Task: estimate the r2SCAN on HSE06 geometries result for the complex formed by substitutional zirconium on the hafnium site and substitutional indium on the hafnium site ($\mathrm{Zr_{Hf}}$–$\mathrm{In_{Hf}}$) in monoclinic HfO$_2$ (charge 0, spin 1/2, about C1 symmetry, nucleus: Hf with 7 O at 2.05 to 2.24 Å, 2.11 Å from the atom with the most spin) (remark: the isotropic part lacks core polarization).
Answer: ¹⁷⁷Hf isotropic hyperfine parameter a$_{iso}$ -15.8 MHz and dipolar ¹⁷⁷Hf hyperfine coupling constant T (A∥ = a$_{iso}$ + 2T) -0.56 MHz

Q: What does LAK with a full core hole on r2SCAN geometries give for an O atom (of a hydroxyl; neighbours Zn at 1.98 Å (which has 4 O), In at 2.15 Å (5 O), Zn at 2.20 Å (4 O); H at 1.004 Å; 1.0 Å from the defect) at interstitial H (charge +1; as a hydroxyl; nearest metals Zn at 2.5 Å, Zn at 2.5 Å, In at 2.6 Å, Zn at 2.9 Å and Zn at 2.9 Å) in amorphous InZnO_x (In/Zn = 1/1) (broadening width 1 eV, energies corrected to reproduce the experimental peak in ZnO) (remark: such values missed their lab check; a learned potential made the glass)?
A: The X-ray absorption onset E$_{onset}$ at the O K edge (0.25 Mb criterion) is 533.13 eV, the O K-edge absorption centroid position in the 528–548 eV window is 539.39 eV, the photon energy of the 1st of 2 absorption maxima at the oxygen K edge is 539.1 eV and the absorption peak position E$_{peak}$ at the O K edge (peak 2 of 2) is 544.2 eV.

Task: estimate the RPBE//r2SCAN+rVV10 result for the reaction O-BBr2* + H2O → O-BBr(OH)* + HBr (co-reactant's ligand exchange; following O-H* + BBr3 → O-BBr2* + HBr; the grafted B is bonded to one O of the surface) on (101) surface of α-cristobalite SiO$_2$ with 4.9 Q³ silanols per nm² (in-plane supercell area of 1.63 nm²) (remark: r2SCAN+rVV10 missed its lab check on barriers).
Answer: intrinsic activation energy (adsorbed state to transition state) 0.35 eV, energy of the transition state with respect to the infinitely separated reactants -0.14 eV, E$_a$,rev (from adsorbed products) 0.59 eV and effective activation barrier E$_{eff}$ (maximum height of any state above any preceding state, desorption included) 0.35 eV

Task: estimate the optB88-vdW on rev-vdW-DF2 geometries result for an ordered monolayer of the sulfonic acid C10H5F17O3S (R-SO3H → RSO3* + ½ H2, R = 1H,1H,2H,2H-perfluorodecyl) on pristine (111) facet of Pt (3.75 molecules per square nanometre, with 1 in the computational cell) (remark: this kind of calculation missed its lab check; such changes were mostly too negative; noisy by about 0.05 eV; includes a rearrangement of the surface).
Answer: work function difference (coated minus uncoated) -0.54 eV

Q: What does binary-encounter-Bethe (BEB) theory on G0W0 levels//ωB97X-D3(BJ) give for gaseous AlH(OMe)2 (name: hydridodimethoxoaluminium) (remark: not checked against measurements)?
A: The total electron-impact ionization cross section Q$_{ion}$(12 eV) is 0.279 Å², the total electron-impact ionization cross section Q$_{ion}$(15 eV) is 1.43 Å², the total electron-impact ionization cross section Q$_{ion}$(20 eV) is 4.17 Å², the total electron-impact ionization cross section Q$_{ion}$(30 eV) is 8.25 Å², the total electron-impact ionization cross section Q$_{ion}$(50 eV) is 11.8 Å² and the total electron-impact ionization cross section Q$_{ion}$(70 eV) is 12.6 Å².

Q: What does RPBE give for N at the Σ5 (310)[001] symmetric tilt grain boundary in bcc W (one solute atom per 0.79 nm²) (remark: the same calculation in r2SCAN missed its lab check)?
A: The segregation energy at the most stable site, relative to an interstitial site in bulk W (negative = favorable segregation) is -2.27 eV.

Task: estimate the RPBE//rev-vdW-DF2 result for CHOH adsorbed on Rh(111) precovered with 1.3 hfac per nm² (1.57 nm² cell, hfac: hexafluoroacetylacetonate) (remark: the same calculation in rev-vdW-DF2 missed its lab check on clean surfaces).
Answer: E$_{form}$ (ref. CH$_4$(g), H$_2$O(g), H$_2$(g)) 1.94 eV

Q: What does r2SCAN+rVV10 give for a free-standing (011) film of 8 cation layers cut from non-polar orthorhombic (Pbcn) ZrO2 (indexed on a 5.0 × 5.6 × 5.2 Å cell, bare) (remark: the same calculation in HSE06 missed its lab check; the Pbcn crystal isn't quite a minimum; it may have no barrier to the lower form; only metastable; the k-mesh can miss a band edge)?
A: The IE from the bulk valence band edge (two-face mean) is 6.38 eV.

Task: estimate the HSE06+D3(BJ) result for the oxygen vacancy (V_O) close to the interface of SnO(001) with amorphous Al$_2$O$_3$ (2.7 Å into the amorphous Al2O3 from interface 1, total charge +1, reaction: H in the O vacancy → the vacancy + H on a nearby anion) (remark: one path at one site in one model; an end point may not be fully relaxed; not checked against measurements).
Answer: E$_a$ (forward) 2.21 eV

Task: estimate the rev-vdW-DF2 result for the reaction 2 Co(iPr-amd)2(g) + 1/2 Si2Cl6(g) → Co2Si(s) + 7/2 CH3CH(CH3)NC(CH3)NC(CH3)CH3(g) + CH3CHCH2(g) + 1/2 CH3CN(g) + 3 HCl(g) + 1/2 NH3(g) (iPr-amd: N,N'-diisopropylacetamidinate) (remark: this method missed its lab check, putting depositions too far uphill).
Answer: ΔE$_{elec}$ of reaction 2.46 eV, reaction free energy at 200 °C with each gas at 1 bar -3.12 eV, reaction free energy at 300 °C with each gas at 1 bar -4.14 eV and reaction free energy at 400 °C with each gas at 1 bar -5.16 eV

Q: What does DFT (r2SCAN) give for a Ga atom (with a share of the trapped electrons; neighbours O at 1.90, 1.94, 1.96 and 2.14 Å; nearest metal In at 2.60 Å; 2.17 Å from the defect) at an O vacancy with one H 2.3 Å away (charge -1; as H on metal; the missing O was bonded to 2 In and 2 Ga; the metals nearest to the vacant site are In at 1.8 Å, Ga at 2.2 Å, In at 2.4 Å, Ga at 2.4 Å and In at 2.8 Å) in amorphous 3:2:1 indium-gallium-zinc oxide (remark: a learned potential made the glass; metals trap two of the electrons, and in HSE06 such forms are almost never as stable as charge +1)?
A: The gain ΔN$_s$ in sphere-integrated s-state occupation, referenced to the same atom in the defect-free system is 0.07.

Q: What does DD-PBE0 + transition-state theory with r2SCAN prefactors give for O vacancy in amorphous In–Zn–O with a cation ratio In:Zn of 1:2 (remark: a learned potential made the glass; not checked against measurements)?
A: The std. dev. over samples of the defect's diffusion activation energy, q = +2, 100–400 °C is 0.15 eV.

Q: What does PBEsol on r2SCAN geometries give for an excess Ir atom in non-crystalline Na$_2$Si$_2$O$_5$ (electron chemical potential at midgap) (remark: not checked against measurements; a learned potential made the glass)?
A: The most stable charge state is 1 e.

Task: estimate the HISS result for an O vacancy with added 2 H near the interface of SiO2 on the polar faces of Al0.25Ga0.75N (1.0 Å into the amorphous SiO2 from interface 1, the metal face, (0001), of Al0.25Ga0.75N against SiO2) (remark: one site in one model; shallow levels aren't counted; the passivant doesn't stay bonded at the defect; includes a wider rearrangement of the stack).
Answer: q(E$_F$ = E$_{VBM}$), Al$_{0.25}$Ga$_{0.75}$N 4 e and stable charge state for the Fermi level at the Al$_{0.25}$Ga$_{0.75}$N conduction band minimum 0.00 e

Q: What does hybrid DFT (HSE06) give for an O-vacancy–F complex near the interface of SiO$_2$ on the basal polar faces of 4H-SiC (5.0 Å into a-SiO$_2$ from interface 1, SiO$_2$/4H-SiC(0001) (Si face)) (remark: one site in one model; this method missed its lab check)?
A: The Fermi contact coupling of 29Si at the atom carrying the most spin, charge state 0 is -1112.8 MHz.

Task: estimate the DFT (PBEsol) result for randomly placed Cl atoms on Al sites in scandium trialuminide (Al$_3$Sc) (space group Pm$\bar{3}$m, no. 221) (8% of Al sites, equivalent to 5.8 per 100 total lattice sites) (remark: many defects may have changed form on relaxing).
Answer: typical Cl–Cl nearest-neighbor distance 3.54 Å, typical d$_{NN}$(Cl→Sc) 2.63 Å, typical d$_{NN}$(Cl→Al) 2.60 Å, typical Sc–Sc nearest-neighbor distance 4.05 Å, typical d$_{NN}$(Sc→Al) 2.85 Å and typical Al–Al nearest-neighbor distance 2.80 Å

Q: What does BEEF-vdW on rescaled rev-vdW-DF2 geometries give for Si-terminated NbSi$_2$(10-12) with subsurface interstitial N (weakest-bound of 10 N_ads per cell (9.8 nm⁻²) taken to its lowest-energy N_sub site ≤ 2.15 Å deep, the rest remaining N_ads) (remark: the same calculation in rev-vdW-DF2 missed its lab check on pure metals; the layer reconstructs the surface, and other reconstructions may be lower)?
A: The energy with respect to surface-adsorbed N is -0.11 eV.

Task: estimate the B3LYP-D4/C-PCM result for the third transition structure in the aqueous H$_2$O$_2$ etching of the Zr-O bond of Zr(OH)F$_2$-OZr(OH)$_3$, a ZrO$_2$ cluster model, with the O-O bond of H$_2$O$_2$ left whole (3 further explicit waters, etchant at 1 mol/L, a path on which the metal first binds the new group; at this point: 2 H transfers).
Answer: Zr–O distance to the leaving group 2.099 Å and magnitude of the imaginary vibrational frequency 409 cm-1

Q: What does HSE06 on r2SCAN geometries give for a Ga atom (bonded to 5 O at 1.84 to 2.25 Å) in Ga$_2$O$_3$ (amorphous) (melt-quench model no. 5, without defects) (remark: such values missed their lab check; a learned potential made the glass)?
A: The nuclear quadrupole coupling constant C_Q of ⁷¹Ga is -22.3 MHz.

Task: estimate the DD-r2SCAN result for interstitial O next to interstitial O in InGaZnO4 (space group P2/m) (with its cations ordered, net spin 0 μB at charge +2 and 1 μB at charge +1, in a metastable form at charge +2) (remark: one charge is never the lowest (negative U); the pair isn't bound at some charges).
Answer: mass-weighted displacement ΔQ between charge states +2 and +1 7.53 amu^½ Å and largest atom displacement on changing charge state, +2/+1 0.93 Å

Task: estimate the rev-vdW-DF2 result for the reaction Ru(cod)(CO)3* → Ru(cod)(CO)2* + CO* on Ru(0001) precovered with 7.5 NH per nm² (1.59 nm² cell, cod: 1,5-cyclooctadiene) (remark: this method missed its lab check on clean surfaces' barriers; it may split as it lands; the layer has a lower arrangement that the search missed).
Answer: activation barrier relative to the adsorbed reactant 0.09 eV

Task: estimate the HSE06 on r2SCAN+rVV10 geometries result for Zn/W co-doped orthorhombic Pbcn Hf$_{0.5}$Zr$_{0.5}$O$_2$ with 6.25% Zn and 6.25% W on the cation sites (stress-free, Hf$_{14}$Zr$_{14}$Zn$_2$W$_2$O$_{64}$ SQS supercell, one configuration) (remark: not checked against measurements).
Answer: highest occupied energy level vs. that of the polar Pca2_1 polymorph, aligned on the anions -0.06 eV and ΔE$_{CBM}$ vs polar Pca21 phase (anion alignment) 0.06 eV

Q: What does r2SCAN+rVV10 give for Janus monolayer PbSnTe$_2$ of SnS type with Sn–Te in the top sublayer and Pb–Te in the bottom sublayer (second-lowest form kept from a search in a 2×2 cell, on the polar form's lattice, space group Cmm2) (remark: not checked against measurements; only roughly relaxed, and may have returned to the polar or another known form)?
A: The relative energy (polar phase set to zero) is 6.00 meV per 4-atom cell, the absolute value of the vacuum-level step across it is 0.35 V and the geometric thickness (between the outermost planes of atomic centers) is 3.15 Å.

Task: estimate the RPBE//r2SCAN+rVV10 result for the etch step (*Si)2SiBr2 + Br2(g) → (*Si)SiBr3 + *SiBr (Br2 breaking the Si-Si back bond; once the site has reacted with 1 Br2) on (2×1) Si(100) with Br on every dimer atom, one each (surface area of 1.18 nm² per cell) (remark: r2SCAN+rVV10 missed its lab check on barriers; a higher saddle may lie on the way; a ligand bridges two atoms, which the equation doesn't show; a lower path may exist; includes the strain of a crowded layer; one ligand starts as a bridge to another atom; other bonds change too; the saddle covers only a later part of the step; the saddle covers only part of the step).
Answer: energy barrier for the back reaction 1.95 eV

Task: estimate the hybrid DFT (HSE06) result for the complex formed by substitutional gallium on the aluminum site and substitutional carbon on the oxygen site ($\mathrm{Ga_{Al}}$–$\mathrm{C_{O}}$) in α-Al$_2$O$_3$ (+1 charge state, S = 1/2, symmetry close to C1) (remark: this charge is never the stable one).
Answer: integrated spin density summed over all Al sites 0.07 electrons, integrated spin density summed over all C sites 0.66 electrons, integrated spin density summed over all Ga sites 0.03 electrons and integrated spin density summed over all O sites 0.23 electrons

Task: estimate the r2SCAN+rVV10 result for the band of the rock of CH3 bonded to three Mo (mixed with the symmetric Mo-C stretch of CH3 bonded to three Mo; the lower in wavenumber of 2 such; one mode per cell) at the reacting site after the step GaMe3 → GaMe2* + Me* on pristine Mo(110) slab (in-plane cell area of 1.1 nm²) (remark: such values missed their lab check in r2SCAN+rVV10; the product may have lower forms).
Answer: harmonic frequency ω 360 cm-1 and harmonic wavenumber after deuteration (H → D) 271 cm-1

Task: estimate the r2SCAN+rVV10 result for Ga_1 on monolayer WS$_2$.
Answer: shortest distance to an S atom at the transition state of the lowest-barrier hop 2.69 Å, transition-state height above the clean surface's topmost atom, for the lowest-barrier hop 2.18 Å, Bader charge at the saddle point of the lowest-barrier hop 0.53 e and abs(m$_s$) of the adatom from Hirshfeld partitioning, saddle point of the lowest-barrier hop 0.27 μ_B

Q: What does ωB97X-D3(BJ) give for gaseous MnCp(CO)(CNMe)⁻ (doublet, anion of: carbonyl(cyclopentadienyl)(methyl isocyanide)manganese)?
A: The length of the shortest bond between central Mn and ligand C is 1.758 Å, the longest center-to-ligand Mn–C distance is 2.237 Å, the angle C-Mn-C is 90 degrees, the minimum C–Mn–Cp angle is 134 degrees and the ∠(C–Mn–Cp)_max is 136 degrees.

Q: What does PBEsol at r2SCAN's lattice give for the complex formed by substitutional titanium on the silicon site and substitutional sulfur on the carbon site ($\mathrm{Ti_{Si}}$–$\mathrm{S_{C}}$) in 4H-SiC (4H polytype, charge +1, Cs but nearly C3v symmetry, atom: the defect's S, with 3 Si and 1 Ti as neighbours)?
A: The highest single-atom vibrational wavenumber with all other atoms frozen is 390 cm-1.

Task: estimate the r2SCAN+rVV10 on rescaled r2SCAN geometries result for interstitial Cl in NbB2 (space group P6/mmm) (most stable site, Cl taken from HCl with release of H2) (remark: not checked against measurements; the real crystal is probably full of vacancies, unlike this ideal one; the small cell strains the interstitial, raising its energy).
Answer: solution energy without ZPE correction 12.10 eV and dissolution energy with r2SCAN zero-point correction 12.13 eV

Task: estimate the hybrid DFT (HSE06) result for Pt on Ga's site in zinc-blende GaAs (space group F-43m) (charge 0, spin 3/2, about Td symmetry, nucleus: Pt with 4 As at 2.44 Å, part of the defect and with the most spin) (remark: transition-metal guests' couplings missed their lab check; the ground state is unsure; much of the isotropic part may be the PAW potential's error; the orbital term is left out, and may be large).
Answer: A$_{iso}$(¹⁹⁵Pt) -479 MHz

Q: What does hybrid DFT (HSE06) give for the complex formed by substitutional gallium on the germanium site and substitutional aluminum on the germanium site ($\mathrm{Ga_{Ge}}$–$\mathrm{Al_{Ge}}$) in tetragonal GeO$_2$ (minimum-energy configuration at every charge state) (remark: the supercell may bias an open shell's anisotropy; not checked against measurements)?
A: The formation energy change ΔE$_{form}$ at the VBM for defect charge -1 and a -1.5% hydrostatic change in cell volume is 75 meV, the formation energy change ΔE$_{form}$ at the VBM for defect charge -1 and a +1.5% hydrostatic change in cell volume is -75 meV, the strain-induced shift in formation energy under -2% in-plane biaxial strain on (001), q = -1, E$_F$ = E$_{VBM}$ is 132 meV, the strain-induced shift in formation energy under +2% in-plane biaxial strain on (001), q = -1, E$_F$ = E$_{VBM}$ is -93 meV, the strain-induced shift in formation energy for charge state q = -1 with E$_F$ at the valence band maximum, uniaxial stress along [100], ε = -1% is 22 meV and the strain-induced shift in formation energy for charge state q = -1 with E$_F$ at the valence band maximum, uniaxial stress along [100], ε = +1% is -10 meV.